junction between In$_{0.125}$Al$_{0.4375}$Ga$_{0.4375}$N and In$_x$Al$_{1-x}$N (x = 0.25), pseudomorphic on GaN(10−10) by HSE06 + spin-orbit coupling (remark: this method failed a lab check: barrier for holes) => VBO (In$_{0.125}$Al$_{0.4375}$Ga$_{0.4375}$N − In$_{0.25}$Al$_{0.75}$N) 0.108 eV
Al0.0625Ga0.9375N/In0.375Al0.5Ga0.125N on GaN(0001) by HSE06 + spin-orbit coupling (remark: this method failed a lab check: barrier for holes) => VBO (Al$_{0.0625}$Ga$_{0.9375}$N − In$_{0.375}$Al$_{0.5}$Ga$_{0.125}$N) -0.041 eV
junction between In$_x$Al$_{1-x}$N (x = 0.3125) and Al$_x$Ga$_{1-x}$N (x = 0.125), pseudomorphic on GaN(0001) by HSE06 + spin-orbit coupling (remark: this method failed a lab check: barrier for holes) => VBO (In$_{0.3125}$Al$_{0.6875}$N − Al$_{0.125}$Ga$_{0.875}$N) -0.091 eV
junction between In$_x$Al$_{1-x}$N (x = 0.0625) and In$_x$Al$_{1-x}$N (x = 0.3125), pseudomorphic on GaN(0001) by HSE06 + spin-orbit coupling (remark: this method failed a lab check: barrier for holes) => VBO (In$_{0.0625}$Al$_{0.9375}$N − In$_{0.3125}$Al$_{0.6875}$N) -0.291 eV